Q: What does PBEsol give for CoNiSi2 (Pmc21)?
A: The ΔEf is -0.6 eV/atom.

Task: estimate the PBE result for Cs2ZrF6 (No. 164) (remark: doubtful: it includes the strain energy of another functional's geometry).
Answer: ΔEf -3.4 eV/atom

Q: What does r2SCAN give for MgO (Fm-3m)?
A: The ΔEf is -3.0 eV/atom.
Experiment gives it a formation enthalpy of -601.6 kJ/mol (298 K, microcrystal).

Q: What does r2SCAN give for TaVN2 (No. 156)?
A: The ΔEf is -1.1 eV/atom.